{"compound": "Si(001)-2x1 with a chemisorbed H layer", "system": "cell's unreacted Si-H bonds (14, held in place) around the step H* + H* → H2(g) (with one atom from each of two neighbouring top atoms that aren't dimerised (GeH-H and GeH-H); each site atom also has an outer H), 2.4 nm² cell", "method": "PBEsol Born charges", "remark": "not checked against measurements; the product may have lower forms; rough, from few k-points", "total integrated IR intensity of their stretching bands after the step (out-of-plane polarization) [km/mol]": 185}